hafnium monosilicide (space group Pnma, #62), 0.2 at.% excess Hf; PBEsol + transition-state theory with r²SCAN vibrations (remark: the same calculation in r2SCAN missed its lab check on diffusion in compounds; a lower path may exist); activation energy for net-transport (not tracer) diffusion of Hf along the a axis at 300 °C 3.53 eV; base-10 logarithm of the net-transport diffusion coefficient of hafnium along [100], as distinct from its tracer value, in cm²/s at 100 °C -50.9; base-10 logarithm of the net-transport diffusion coefficient of hafnium along [100], as distinct from its tracer value, in cm²/s at 300 °C -34.3; base-10 logarithm of the net-transport diffusion coefficient of hafnium along [100], as distinct from its tracer value, in cm²/s at 400 °C -29.7
hafnium disilicide (space group Cmcm, #63), stoichiometric crystal; r²SCAN + transition-state theory with r²SCAN vibrations (remark: this method missed its lab check on diffusion in compounds; a lower path may exist); activation energy for net-transport (not tracer) diffusion of Hf along the a axis at 300 °C 4.04 eV; base-10 logarithm of the net-transport diffusion coefficient of hafnium along [100], as distinct from its tracer value, in cm²/s at 100 °C -55.4; base-10 logarithm of the net-transport diffusion coefficient of hafnium along [100], as distinct from its tracer value, in cm²/s at 300 °C -36.3; base-10 logarithm of the net-transport diffusion coefficient of hafnium along [100], as distinct from its tracer value, in cm²/s at 400 °C -31.1; Arrhenius prefactor of the a-axis net-transport (non-tracer) diffusivity of Hf 0.1 cm²/s; Va of D_Hf parallel to the a-axis (net-transport diffusivity, not tracer) 1.52 atomic volumes
dihafnium silicide (space group I4/mcm, #140), 0.2 at.% excess Hf; RPBE + transition-state theory with r²SCAN vibrations (remark: the same calculation in r2SCAN missed its lab check on diffusion in compounds; a lower path may exist); Arrhenius activation energy of the basal-plane mass-transport diffusion coefficient of Hf (not the tracer coefficient) at 300 °C 5.44 eV; log10 of the mass-transport (not tracer) diffusion coefficient of Hf in cm²/s at 100 °C in the basal plane -75.6; log10 of the mass-transport (not tracer) diffusion coefficient of Hf in cm²/s at 300 °C in the basal plane -49.9; log10 of the mass-transport (not tracer) diffusion coefficient of Hf in cm²/s at 400 °C in the basal plane -42.8